When Cd2HgS3 in No. 44 is calculated with SevenNet-0 (machine-learned potential), the volume is 26.6 Å³ per atom.